Simulation summary

When BaSrCa4P2Bi2 (space group P4mm) (P4mm order with 0% unlike pairs) is calculated with SevenNet-0 (machine-learned potential), the volume is 36.8 Å³/atom.

When chalcopyrite cadmium germanium arsenide (space group I-42d) (under biaxial strain of -2.4% in the (100) plane) is calculated with PET-OMat-S (machine-learned potential), the volume is 25.8 Å³/atom.

When CrTiN (space group P4/nmm) is calculated with HSE, the volume is 10.1 Å³/atom.

When NiPt3Fe4 (space group Pmmm) is calculated with EAM (force field), the volume is 12.3 Å³/atom.